Calculated properties

We ran PBEsol + Boltzmann transport with a constant relaxation time on SrNiIn4 (Cmcm, #63) (relaxed using the r2SCAN functional, a the shortest axis and b the longest) (remark: the same calculation in r2SCAN missed its lab check on Hall coefficients for a constant mean free path) and found that its ordinary R_H at 295 K (H ∥ a, low-field limit, negative if electron-like) is 0.152 ×10⁻¹⁰ m³/C, its ordinary Hall coefficient R_0 at 295 K in a weak field parallel to b (negative for electron-like carriers) is 0.692 ×10⁻¹⁰ m³/C, its 295 K low-field ordinary Hall coefficient (B along c, electrons negative, holes positive) is 3.15 ×10⁻¹⁰ m³/C and its low-field ordinary Hall constant at 295 K, averaged over field directions (positive if hole-like) is 1.33 ×10⁻¹⁰ m³/C. When 1T-titanium(IV) telluride (P-3m1, #164) (r2SCAN-optimized geometry) is calculated with PBEsol + Boltzmann transport with a constant mean free path (remark: the same calculation in r2SCAN missed its lab check; without dispersion, so weakly bound layers or chains may lie too far apart; the lattice has imaginary phonons at 295 K in one or more functionals; the mean Hall coefficient's sign depends on the scattering that is assumed; so anisotropic that a polycrystal's value can lie far from the mean), the ordinary R_H at 295 K (H ∥ a, low-field limit, negative if electron-like) is -4.42 ×10⁻¹⁰ m³/C, the 295 K low-field ordinary Hall coefficient (B along c, electrons negative, holes positive) is -0.603 ×10⁻¹⁰ m³/C and the low-field ordinary Hall constant at 295 K, averaged over field directions (positive if hole-like) is -3.15 ×10⁻¹⁰ m³/C. We ran r2SCAN + Boltzmann transport with a constant relaxation time on SrHg2 (Imma, #74) (r2SCAN-optimized geometry with lattice parameters a < b < c) (remark: this method missed its lab check on Hall coefficients for a constant mean free path; a component's sign depends on the scattering that is assumed) and found that its ordinary R_H at 295 K (H ∥ a, low-field limit, negative if electron-like) is 2.83 ×10⁻¹⁰ m³/C, its ordinary Hall coefficient R_0 at 295 K in a weak field parallel to b (negative for electron-like carriers) is 17.6 ×10⁻¹⁰ m³/C, its 295 K low-field ordinary Hall coefficient (B along c, electrons negative, holes positive) is 1.66 ×10⁻¹⁰ m³/C and its low-field ordinary Hall constant at 295 K, averaged over field directions (positive if hole-like) is 7.37 ×10⁻¹⁰ m³/C. When ScRuSi (P-62m) (r2SCAN structure) is calculated with LAK + Boltzmann transport with a constant relaxation time (remark: the same calculation in r2SCAN missed its lab check on Hall coefficients for a constant mean free path; the mean Hall coefficient's sign depends on the scattering that is assumed; so anisotropic that a polycrystal's value can lie far from the mean), the ordinary R_H at 295 K (H ∥ a, low-field limit, negative if electron-like) is 8.28 ×10⁻¹⁰ m³/C, the 295 K low-field ordinary Hall coefficient (B along c, electrons negative, holes positive) is 24.5 ×10⁻¹⁰ m³/C and the low-field ordinary Hall constant at 295 K, averaged over field directions (positive if hole-like) is 13.7 ×10⁻¹⁰ m³/C. When silver antimony ditelluride (R-3m, #166) (r2SCAN-optimized geometry) is calculated with r2SCAN + Boltzmann transport with a constant mean free path (remark: this method missed its lab check; without dispersion, so weakly bound layers or chains may lie too far apart; the lattice has imaginary phonons at 295 K in one or more functionals; the mean Hall coefficient's sign depends on the scattering that is assumed; the bands' parts of the mean Hall coefficient nearly cancel, so unequal scattering could change even its sign), the ordinary R_H at 295 K (H ∥ a, low-field limit, negative if electron-like) is 15.1 ×10⁻¹⁰ m³/C, the 295 K low-field ordinary Hall coefficient (B along c, electrons negative, holes positive) is 17.2 ×10⁻¹⁰ m³/C and the low-field ordinary Hall constant at 295 K, averaged over field directions (positive if hole-like) is 15.8 ×10⁻¹⁰ m³/C. When Hf4CuSi4 (C2/m, #12) (r²SCAN geometry, b < c < a setting) is calculated with HSE06 + Boltzmann transport with a constant mean free path (remark: the same calculation in r2SCAN missed its lab check), the low-field ordinary Hall constant at 295 K, averaged over field directions (positive if hole-like) is 6.81 ×10⁻¹⁰ m³/C. When Ni2SnP (Pnma) (r2SCAN structure, axes b < c < a) is calculated with r2SCAN + Boltzmann transport with a constant relaxation time (remark: this method missed its lab check on Hall coefficients for a constant mean free path; so anisotropic that a polycrystal's value can lie far from the mean), the ordinary R_H at 295 K (H ∥ a, low-field limit, negative if electron-like) is 3.30 ×10⁻¹⁰ m³/C, the ordinary Hall coefficient R_0 at 295 K in a weak field parallel to b (negative for electron-like carriers) is -0.254 ×10⁻¹⁰ m³/C, the 295 K low-field ordinary Hall coefficient (B along c, electrons negative, holes positive) is 1.98 ×10⁻¹⁰ m³/C and the low-field ordinary Hall constant at 295 K, averaged over field directions (positive if hole-like) is 1.67 ×10⁻¹⁰ m³/C. When Mn5Si3-type Y5Si3 (r2SCAN-optimized geometry) is calculated with r2SCAN with spin–orbit coupling + Boltzmann transport with a constant relaxation time (remark: the same calculation in r2SCAN missed its lab check on Hall coefficients for a constant mean free path), the ordinary R_H at 295 K (H ∥ a, low-field limit, negative if electron-like) is -20.0 ×10⁻¹⁰ m³/C, the 295 K low-field ordinary Hall coefficient (B along c, electrons negative, holes positive) is -33.5 ×10⁻¹⁰ m³/C and the low-field ordinary Hall constant at 295 K, averaged over field directions (positive if hole-like) is -24.5 ×10⁻¹⁰ m³/C. When Ba5Sn3 (I4/mcm) (r2SCAN structure) is calculated with HSE06 + Boltzmann transport with a constant mean free path (remark: the same calculation in r2SCAN missed its lab check; its Fermi surface is small, so slight doping could change this greatly; so anisotropic that a polycrystal's value can lie far from the mean), the ordinary R_H at 295 K (H ∥ a, low-field limit, negative if electron-like) is -202 ×10⁻¹⁰ m³/C, the 295 K low-field ordinary Hall coefficient (B along c, electrons negative, holes positive) is 401 ×10⁻¹⁰ m³/C and the low-field ordinary Hall constant at 295 K, averaged over field directions (positive if hole-like) is -0.914 ×10⁻¹⁰ m³/C. We ran HSE06 + Boltzmann transport with a constant relaxation time on L12 ZrRh3 (r2SCAN-optimized geometry) (remark: the same calculation in r2SCAN missed its lab check on Hall coefficients for a constant mean free path) and found that its ordinary R_H at 295 K (low-field limit, negative if electron-like) is 1.97 ×10⁻¹⁰ m³/C. We ran r2SCAN with spin–orbit coupling + Boltzmann transport with a constant mean free path on LaRhIn5 (P4/mmm, #123) (r2SCAN-optimized geometry) (remark: the same calculation in r2SCAN missed its lab check) and found that its ordinary R_H at 295 K (H ∥ a, low-field limit, negative if electron-like) is 2.70 ×10⁻¹⁰ m³/C, its 295 K low-field ordinary Hall coefficient (B along c, electrons negative, holes positive) is -4.68 ×10⁻¹⁰ m³/C and its low-field ordinary Hall constant at 295 K, averaged over field directions (positive if hole-like) is 0.240 ×10⁻¹⁰ m³/C. When Lu3Pd4 (R-3, #148) (r2SCAN-optimized geometry) is calculated with r2SCAN + Boltzmann transport with a constant relaxation time (remark: this method missed its lab check on Hall coefficients for a constant mean free path; the mean Hall coefficient's sign depends on the scattering that is assumed), the ordinary R_H at 295 K (H ∥ a, low-field limit, negative if electron-like) is -1.47 ×10⁻¹⁰ m³/C, the 295 K low-field ordinary Hall coefficient (B along c, electrons negative, holes positive) is -1.40 ×10⁻¹⁰ m³/C and the low-field ordinary Hall constant at 295 K, averaged over field directions (positive if hole-like) is -1.45 ×10⁻¹⁰ m³/C.